Calculated properties

With r²SCAN, we obtain for MoCrB4 (No. 166) a largest atomic magnetic moment of 0.52 μB, a saturation magnetic polarisation Js of 0.00 T, a magnitude of the spin polarization at the Fermi level of 0.0 % and a lowest energy among non-FM spin configurations, referenced to FM of -7 meV per magnetic atom.
With r²SCAN, we obtain for Ti2NiPt (No. 225) a total magnetic moment per atom of 0.00 Bohr magnetons per atom.
With r²SCAN, we obtain for NaAuGe (No. 44) a formation energy from the elements of -0.33 eV atom⁻¹.
Calculations on BaReO3 (P63/mmc) with r2SCAN linear response yield an energy width of the spin-wave dispersion from a linear-response (LR) calculation of 373 meV.
With r²SCAN, we obtain for RbZn4P3 (No. 123) an ε∞ (r2SCAN) of 8.57.
Calculations on CrGeTe3 (No. 148) with r2SCAN+rVV10 yield a density ρ of 5.95 g/cm3, an energy relative to competing phases of -54 meV atom⁻¹ and an E_coh per atom of 3.37 eV atom⁻¹. As measured, CrGeTe3 (R-3) has a density of 6.091 g/cm³ (trigonal, 293 K, calculated from X-ray cell).
With r²SCAN, we obtain for Ca(OH)2·H2O (Pm) a calculated direct gap Eg^dir of 5.39 eV.
Calculations on Ni2Zr3S6 (No. 146) with r²SCAN yield an ε∞ (r2SCAN) of 17.28.